crystal; symmetry; functional; remark; ΔE_f [eV/atom]
cubic SrWO3; -; r2SCAN meta-GGA; -; -2.58
Ta2Mo2S5Te3; Cm; r2SCAN+D3(BJ)-ATM; doubtful: it includes the strain energy of another functional's geometry; -0.80
HgCd5Te6; Cm; PET-MAD-S 1.6 (machine-learned potential); -; -0.52
Ge2SbGaS5; #156; DFT (PBEsol); doubtful: it includes the strain energy of another functional's geometry; -0.48